Simulation summary

HgNiF6 (R-3) / HSE06 / computed VBM–CBM gap 3.35 eV
C12H12Br2Cl2CuN2 (P-1) / HSE06 / computed VBM–CBM gap 2.88 eV
Na3LaPu2Se6 (C2/m) / HSE06 / computed VBM–CBM gap 1.88 eV
Ce2Rh2Tl (P4/mbm) / r²SCAN / computed VBM–CBM gap 0.00 eV
Ni2VSe4 (P-42m) / r2SCAN+rVV10 / computed VBM–CBM gap 0.00 eV
K3Cu3Ta2Se8 (C2/c) / HSE06 / computed VBM–CBM gap 2.71 eV
BaCuP (P213) / HSE06 / computed VBM–CBM gap 1.50 eV
Ba2LaCu2VO8 (P4/mmm) / HSE06 / computed VBM–CBM gap 0.46 eV